First-principles data

Cd5SSeTe3 [R3m] (+1.6% uniaxial strain along [0001], other dimensions held) was studied in DFT (PBEsol), where its strain energy E$_{s}$ equals 1.837 meV per atom and its tension-positive uniaxial stress equals 1.179 GPa.

BaMn$_{2}$Sn$_{2}$ [I4/mmm, tetragonal] (shear strain of +1.5% between the [100] and [001] directions) was studied in DFT (PBEsol) (remark: doubtful: a reported test of magnetic order or of stability may not show what is said of it), where its strain energy E$_{s}$ equals -0.860 meV per atom and its shear component of the stress tensor equals -0.352 GPa.

ordered Ga$_{0.25}$Al$_{0.75}$N [P3m1, trigonal] (under uniaxial strain of -0.75% in the [0001] direction) was studied in r2SCAN meta-GGA, where its strain energy E$_{s}$ equals 0.720 meV per atom and its tension-positive uniaxial stress equals -2.659 GPa.

Within r2SCAN meta-GGA, MgGeP$_{2}$ [P$\bar{4}$m2, tetragonal] (under uniaxial strain of -0.5% in the [100] direction) is found to have a strain energy E$_{s}$ of 0.223 meV per atom and a tension-positive uniaxial stress of -0.589 GPa.

Within vdW-DF, Hf$_{2}$GeS$_{4}$Se$_{2}$ [Cm, monoclinic] (uniaxial [010] strain of -1.5%, laterally clamped) is found to have a strain energy E$_{s}$ of 2.124 meV per atom and a tension-positive uniaxial stress of -1.809 GPa.

Within r2SCAN meta-GGA, SnSi2 [I-4m2] (-2% biaxial strain in the (001) plane) is found to have a strain energy E$_{s}$ of 8.394 meV per atom and a mean in-plane stress σ$_{∥}$ (positive = tensile) of -2.805 GPa.

Mg3CdO4 [Pmmm] (-0.75% uniaxial strain along [100]) was studied in r2SCAN+D3(BJ), where its strain energy E$_{s}$ equals 0.494 meV per atom and its tension-positive uniaxial stress equals -2.071 GPa.

Within DFT (PBEsol), Cu$_{2}$ZnSnS$_{4}$ [I$\bar{4}$, tetragonal] (under uniaxial strain of +1% in the [001] direction) is found to have a strain energy E$_{s}$ of 0.322 meV per atom and a tension-positive uniaxial stress of 0.538 GPa.

MgCN$_{2}$ [R$\bar{3}$m, rhombohedral] (biaxially strained by -1% in the (0001) plane) was studied in DFT-LDA, where its strain energy E$_{s}$ equals 1.277 meV per atom and its mean in-plane stress σ$_{∥}$ (positive = tensile) equals -1.963 GPa.

Within PET-OMAD-S+D3(BJ) (machine-learned potential), 4H-SiC (uniaxial [11$\bar{2}$0] strain of +2.4%, laterally clamped) is found to have a strain energy E$_{s}$ of 8.565 meV per atom and a tension-positive uniaxial stress of 10.99 GPa.

Within GFN1-xTB (tight binding), Pb$_{4}$SnSe$_{2}$Te$_{3}$ [R3m, rhombohedral] (biaxially strained by -1.5% in the (0001) plane) is found to have a strain energy E$_{s}$ of 3.303 meV per atom and a mean in-plane stress σ$_{∥}$ (positive = tensile) of -1.260 GPa.

Within MS-B86bl, TiSi$_{3}$C$_{4}$ [P3m1, trigonal] (under uniaxial strain of +0.8% in the [0001] direction) is found to have a strain energy E$_{s}$ of 0.919 meV per atom and a tension-positive uniaxial stress of 3.400 GPa.

Mg$_{2}$HfTiO$_{6}$ [R3, rhombohedral] (under uniaxial strain of +1.5% in the [0001] direction) was studied in r2SCAN-L, where its strain energy E$_{s}$ equals 1.654 meV per atom and its tension-positive uniaxial stress equals 3.646 GPa.

ScGaAlN$_{3}$ [Imm2, orthorhombic] (uniaxial [010] strain of +1.5%, laterally clamped) was studied in SCAN+rVV10, where its strain energy E$_{s}$ equals 2.395 meV per atom and its tension-positive uniaxial stress equals 4.904 GPa.

InBiO$_{2}$ [P6$_{3}$/mmc, hexagonal] (biaxially strained by -3.6% in the (11$\bar{2}$0) plane) was studied in r2SCAN+SOC (remark: doubtful), where its strain energy E$_{s}$ equals 32.20 meV per atom.

Rb$_{2}$TlInO$_{4}$ [P2/m, monoclinic] ((010) biaxial strain, ε$_{∥}$ = +2%, ε$_{⊥}$ = 0) was studied in MACE-MPA-0 (machine-learned potential), where its strain energy E$_{s}$ equals 6.269 meV per atom and its mean in-plane stress σ$_{∥}$ (positive = tensile) equals 2.831 GPa.